Simulation summary

formula, symmetry, functional, formation energy per atom [eV/atom]
NO3Br, P212121, r2SCAN+rVV10, -0.12